{"compound": "GeScInS4", "space_group": "R3m", "method": "r²SCAN", "CBM effective mass [m_0]": 4.64}